Calculated properties

r²SCAN with half a core hole predicts that an O atom (neighbours In at 2.13 Å (which has 5 O), Ga at 2.17 Å (5 O), In at 2.21 Å (5 O), In at 2.25 Å (6 O); 2.35 Å from the defect) at an O vacancy (charge +2; the missing O was bonded to 3 In and 1 Zn; nearest metals In at 2.2 Å, In at 2.4 Å, Zn at 2.5 Å, In at 2.5 Å and Zn at 3.1 Å) in amorphous InGaZnO4 (1 eV broadening, energy scale calibrated to ZnO's measured peak) (remark: not checked against measurements; a learned potential made the glass) has a cross section at the 1st of 2 maxima in the O K-edge NEXAFS spectrum of 1.04 Mb and an O K-edge XANES peak height (absolute cross section, 2nd of 2 peaks) of 0.88 Mb. r²SCAN with a full core hole gives the mean spectrum of 8 random O atoms in amorphous In-Ga oxide (In:Ga = 3:1) (defect-free, quenched sample 1, 1 eV broadening, energy scale calibrated to ZnO's measured peak) (remark: not checked against measurements; a learned potential made the glass) a cross section at the 1st of 2 maxima in the O K-edge NEXAFS spectrum of 0.98 Mb and an O K-edge XANES peak height (absolute cross section, 2nd of 2 peaks) of 0.76 Mb. LAK with a full core hole on r²SCAN geometries predicts that an O atom (neighbours Ga at 1.89 Å (which has 4 O), Zn at 1.97 Å (4 O), Ga at 2.01 Å (5 O), In at 2.23 Å (5 O); 3.13 Å from the defect) at an O vacancy (charge +2; the missing O was bonded to 2 In and 1 Zn; nearest metals In at 2.2 Å, In at 2.5 Å, Zn at 2.7 Å, Ga at 3.4 Å and Ga at 3.5 Å) in amorphous In-Ga-Zn oxide (In:Ga:Zn = 1:3:2) (1 eV broadening, energy scale calibrated to ZnO's measured peak) (remark: not checked against measurements; a learned potential made the glass; includes a lasting rearrangement of the glass) has a cross section at the 1st of 2 maxima in the O K-edge NEXAFS spectrum of 1.13 Mb and an O K-edge XANES peak height (absolute cross section, 2nd of 2 peaks) of 0.63 Mb. r²SCAN with half a core hole predicts that an O atom (neighbours In at 2.05 Å (which has 5 O), In at 2.08 Å (5 O), In at 2.15 Å (6 O)) in non-crystalline In–Ga–Zn oxide with [In]:[Ga]:[Zn] = 2:1:2 (defect-free quenched configuration #3, spectral broadening 1 eV, measured ZnO peak used as the energy calibration standard) (remark: not checked against measurements; a learned potential made the glass) has a cross section at the 1st of 3 maxima in the O K-edge NEXAFS spectrum of 0.88 Mb, an O K-edge XANES peak height (absolute cross section, 2nd of 3 peaks) of 0.96 Mb and an O K-edge NEXAFS cross section at the 3rd of 3 maxima of 0.65 Mb. r²SCAN with a full core hole gives an O atom (neighbours Zn at 1.97 Å (which has 4 O), Zn at 2.08 Å (4 O), In at 2.11 Å (5 O)) in non-crystalline In–Ga–Zn oxide with [In]:[Ga]:[Zn] = 1:3:6 (defect-free quenched configuration #3, spectral broadening 1 eV, measured ZnO peak used as the energy calibration standard) (remark: not checked against measurements; a learned potential made the glass) a cross section at the 1st of 4 maxima in the O K-edge NEXAFS spectrum of 1.05 Mb, an O K-edge XANES peak height (absolute cross section, 2nd of 4 peaks) of 0.60 Mb, an O K-edge NEXAFS cross section at the 3rd of 4 maxima of 0.55 Mb and a peak absorption cross section σ_peak at the oxygen K edge (4th peak out of 4) of 0.54 Mb. LAK with a full core hole on r²SCAN geometries predicts that an O atom (neighbours Ga at 1.79 Å (which has 4 O), In at 2.10 Å (5 O), In at 2.20 Å (6 O)) in non-crystalline In–Ga–Zn oxide with [In]:[Ga]:[Zn] = 1:2:1 (defect-free quenched configuration #1, spectral broadening 1 eV, measured ZnO peak used as the energy calibration standard) (remark: not checked against measurements; a learned potential made the glass) has a cross section at the 1st of 2 maxima in the O K-edge NEXAFS spectrum of 0.76 Mb and an O K-edge XANES peak height (absolute cross section, 2nd of 2 peaks) of 0.72 Mb. r²SCAN with half a core hole predicts that an O atom (neighbours Ga at 1.86 Å (which has 4 O), Ga at 1.87 Å (4 O), Zn at 1.89 Å (4 O)) in amorphous In-Ga-Zn oxide (In:Ga:Zn = 1:1:4) (defect-free, quenched sample 3, 1 eV broadening, energy scale calibrated to ZnO's measured peak) (remark: not checked against measurements; a learned potential made the glass) has a cross section at the 1st of 2 maxima in the O K-edge NEXAFS spectrum of 1.46 Mb and an O K-edge XANES peak height (absolute cross section, 2nd of 2 peaks) of 0.47 Mb. r²SCAN with a full core hole gives an O atom (neighbours Ga at 1.85 Å (which has 4 O), Ga at 1.86 Å (4 O), Ga at 1.88 Å (4 O)) in amorphous Ga2O3 (defect-free, quenched sample 2, 1 eV broadening, energy scale calibrated to ZnO's measured peak) (remark: not checked against measurements; a learned potential made the glass) a cross section at the 1st of 3 maxima in the O K-edge NEXAFS spectrum of 1.27 Mb, an O K-edge XANES peak height (absolute cross section, 2nd of 3 peaks) of 0.82 Mb and an O K-edge NEXAFS cross section at the 3rd of 3 maxima of 0.83 Mb. LAK with a full core hole on r²SCAN geometries gives an O atom (neighbours Ga at 1.89 Å (which has 4 O), Zn at 2.08 Å (4 O), In at 2.14 Å (6 O), In at 2.40 Å (6 O)) in non-crystalline In–Ga–Zn oxide with [In]:[Ga]:[Zn] = 4:1:1 (defect-free quenched configuration #3, spectral broadening 1 eV, measured ZnO peak used as the energy calibration standard) (remark: not checked against measurements; a learned potential made the glass) a cross section at the 1st of 2 maxima in the O K-edge NEXAFS spectrum of 1.48 Mb and an O K-edge XANES peak height (absolute cross section, 2nd of 2 peaks) of 0.50 Mb. r²SCAN with a full core hole gives an O atom (neighbours Zn at 1.84 Å (which has 3 O), Zn at 1.95 Å (4 O), Zn at 2.16 Å (5 O), In at 2.21 Å (6 O)) in non-crystalline In–Ga–Zn oxide with [In]:[Ga]:[Zn] = 1:1:2 (defect-free quenched configuration #1, spectral broadening 1 eV, measured ZnO peak used as the energy calibration standard) (remark: not checked against measurements; a learned potential made the glass) a cross section at the 1st of 3 maxima in the O K-edge NEXAFS spectrum of 0.91 Mb, an O K-edge XANES peak height (absolute cross section, 2nd of 3 peaks) of 0.83 Mb and an O K-edge NEXAFS cross section at the 3rd of 3 maxima of 0.44 Mb. r²SCAN with a full core hole predicts that an O atom (neighbours In at 2.14 Å (which has 6 O), In at 2.21 Å (6 O), In at 2.31 Å (6 O), In at 2.31 Å (6 O)) in amorphous In2O3 (defect-free quenched configuration #3, spectral broadening 1 eV, measured ZnO peak used as the energy calibration standard) (remark: not checked against measurements; a learned potential made the glass) has a cross section at the 1st of 3 maxima in the O K-edge NEXAFS spectrum of 1.02 Mb, an O K-edge XANES peak height (absolute cross section, 2nd of 3 peaks) of 0.99 Mb and an O K-edge NEXAFS cross section at the 3rd of 3 maxima of 0.42 Mb.